DFT results

rhombohedral Ca1 Sn2 in R-3m / DFT (r2SCAN) / volume per atom: 31.6 Å³/atom
monoclinic As3 Nb2 in C2/m / PET-OMAD-S (machine-learned potential) / volume per atom: 18.6 Å³/atom